{"compound": "Nb₂FeCoSnSb", "space_group": "R3m, no. 160", "method": "r²SCAN+rVV10", "shear modulus [GPa]": 89.3, "E [GPa]": 230}
{"compound": "CsKAs", "space_group": "R-3m", "method": "DFT-r2SCAN", "shear modulus [GPa]": 7, "E [GPa]": 18}